DFT results

SCAN gives Ba4SeS2Te (Pmmm) (remark: doubtful: it includes the strain energy of another functional's geometry) a formation energy of -2.27 eV/atom.